Within r²SCAN on r²SCAN+rVV10 geometries, a surface Mo atom (bonded to O, H and 10 Mo; 1.2 Å below the adsorbate-free surface's top heavy atom; one of 2 alike) beside reacted SiH3(NMe2) (split into C2H8NSi (on Mo and O) and H (on Mo)) on Mo(110), with half a layer of O in threefold hollows (2×1) (coverage 0.89 per nm²) (remark: other products may be lower) is found to have a Bader charge of Mo (ground state) of 0.46 e and a Bader charge of Mo (with the core hole, counting its charge) of 0.01 e.
Within transition-state theory on RPBE//r²SCAN+rVV10, the etch step (*O)3SiF + H2O(g) → (*O)2SiF(OH) + *OH (H2O breaking the Si-O back bond) on α-cristobalite SiO2(101) with 4.9 single silanols per nm² (1.63 nm² cell) (remark: r2SCAN+rVV10 missed its lab check on barriers; a higher saddle may lie on the way) is found to have a log10 of the rate of crossing the barrier in s⁻¹ (from the gas at 1 Torr, per free site, 25 °C) of -24.6, a log10 of the rate of crossing the barrier in s⁻¹ (from the gas at 1 Torr, per free site, 250 °C) of -13.1, a log10 of the rate of crossing the barrier in s⁻¹ (from the gas at 1 Torr, per free site, 600 °C) of -6.9, a log10 of the rate constant of crossing the barrier in s⁻¹ (from the adsorbed state, 25 °C) of -18.7, a log10 of the rate constant of crossing the barrier in s⁻¹ (from the adsorbed state, 250 °C) of -5.4 and a log10 of the rate constant of crossing the barrier in s⁻¹ (from the adsorbed state, 600 °C) of 1.6.
The point defect P_O in ZnInGaO4 (indium gallium zinc oxide) (R3m, #160) (ordered structure, O site coordinated by 3 Ga and 1 Zn, +1 charge state, P relaxed off-center, electron-phonon scattering neglected, defect concentration 1×10²⁰ cm⁻³) was studied in r²SCAN + T-matrix and Boltzmann transport (remark: this method missed its lab check on dopants that give free carriers; the real, disordered material conducts heat much less well), where its mean phonon-defect scattering rate from the mass change alone (0.5 THz) equals 0.00026 ns⁻¹, its mean phonon-defect scattering rate from the mass change alone (1 THz) equals 0.0041 ns⁻¹, its mean phonon-defect scattering rate from the mass change alone (1.5 THz) equals 0.021 ns⁻¹, its mean phonon-defect scattering rate from the mass change alone (2 THz) equals 0.059 ns⁻¹, its mean phonon-defect scattering rate from the mass change alone (3 THz) equals 0.31 ns⁻¹ and its mean phonon-defect scattering rate from the mass change alone (4 THz) equals 1.2 ns⁻¹.
Within r²SCAN+rVV10//rev-vdW-DF2, HCN(ads) → CH(ads) + N(ads) on the Ru(10-11) surface (remark: the same calculation in rev-vdW-DF2 missed its lab check) is found to have an activation barrier from the adsorbed reactant of 0.82 eV and an energy of the transition state relative to the gas-phase reactant of -1.84 eV.
The reaction PCl3 → PCl2* + Cl* on OH-terminated amorphous HfO2 (6.7 OH nm⁻²) (in-plane cell area 1.19 nm²) was studied in r²SCAN+rVV10 (remark: an unconfirmed saddle; one patch of a glass that a learned potential made; other bonds change too), where its Bader charge of the reacting Hf atom at the transition state equals 2.68 e, its Bader charge of the reacting O atom at the transition state equals -1.26 e, its Bader charge of the reacting P atom at the transition state equals 1.55 e and its Bader charge of the reacting Cl atom at the transition state equals -0.55 e.
A nearest-neighbor In_Si–Sn_Si pair in c-silicon (charge 0, spin 1/2, about C3v symmetry, nucleus: Si with 4 Si at 2.34 to 2.36 Å, 7.87 Å from the atom with the most spin, mean of 3 alike) was studied in PBEsol on HSE06 geometries (remark: the isotropic part lacks core polarization), where its isotropic ²⁹Si hyperfine coupling a equals -4.72 MHz and its axial ²⁹Si hyperfine coupling b (A∥ = a + 2b) equals -1.78 MHz.
the loss of SiCl3 from B(SiCl3)Cl2 to give BCl2 in the gas phase was studied in r²SCAN-D4//ωB97X-D3(BJ) (remark: not checked against measurements), where its bond dissociation energy at 0 K equals 3.40 eV.
the gas-phase DEA channel CH2=CHCN + e⁻ → CHCHCN⁻ + H (parent molecule: acrylonitrile) was studied in ωB97M-V//ωB97X-D3(BJ) (remark: not checked against measurements), where its thermochemical threshold energy at 0 K equals 2.89 eV.
the gas-phase dissociative ionization e⁻ + LaCl2(NMe2) → LaCl2⁺ + NMe2 + 2 e⁻ was studied in PBE0-D3(BJ)//ωB97X-D3(BJ) (remark: not checked against measurements), where its thermochemical threshold energy at 0 K equals 9.53 eV.
Within rev-vdW-DF2, the reaction BHOC(CF3)(CHC(CF3)(O))* → hfac* + BH* on Cu(111) (hfac: hexafluoroacetylacetonate) (remark: not checked against measurements) is found to have a reaction energy (each species adsorbed separately) of 0.84 eV.
Within r2SCAN meta-GGA, an O atom (bonded to 1 Ga and 2 Zn; 3.06 Å from the defect) at an O vacancy (charge 0; the missing O was bonded to 1 Ga and 2 Zn; nearest metals Ga at 1.6 Å, Zn at 1.7 Å, Zn at 2.4 Å, Zn at 2.8 Å and Zn at 2.8 Å) in non-crystalline Ga-Zn oxide of metal composition Ga:Zn = 1:5 (remark: not checked against measurements; a learned potential made the glass; with the core hole its sign may differ) is found to have an initial-state O 1s binding-energy shift (relative to its element's mean in the defect-free film) of -0.68 eV and an initial-state O 1s binding-energy shift (relative to the same atom without the defect) of -0.05 eV.
Y–O bond cleavage in Y(OH)2(H2O)-OY(OH)2(H2O) (a cluster model of Y2O3) by OH⁻ in aqueous solution (3 additional explicit water molecules, 1 M etchant, hydrolysis) was studied in B3LYP-D4/C-PCM (remark: this method missed its lab check; the metal has fewer neighbors than in many solids, so may react far more easily than its film; the metal may hold too few waters; ωB97M-V's barriers on metals are below measured ones; forms with a further bridge, which can be much lower, were left out), where its Gibbs energy rise at 25 °C (between the two points that set ωB97M-V's barrier) equals 28.0 kJ/mol.